Crystal; Case; Method; Remark; Result
Mo(321) surface reaction cyclo[CH2CH2CH2CHCHCH]* → 1,3-cyclohexadiene* + H*; chd: 1,3-cyclohexadiene; harmonic transition-state theory on RPBE//rev-vdW-DF2; -; "log10 of the forward rate constant in s⁻¹ at 200 °C 9.5; log10 of the forward rate constant in s⁻¹ at 300 °C 10.1; log10 of the forward rate constant in s⁻¹ at 400 °C 10.6; log10 of the backward rate constant in site⁻¹ s⁻¹ at 300 °C and unit coverages 4.8"
bare (0001) face of ruthenium; "tetrakis(dimethylamido)hafnium adsorbed on a full inhibitor layer of diethyl sulfide (bound by Et2S → C2H5S* + C2H5*; 2.5 per nm²), 1.57 nm² slab cell, gas phase at 10 Pa"; transition-state theory on rev-vdW-DF2//r2SCAN+rVV10; "not checked against measurements; with estimated vibrations"; log₁₀ of the equilibrium fractional surface coverage of the undissociated molecule at 250 °C, reactions excluded -9.0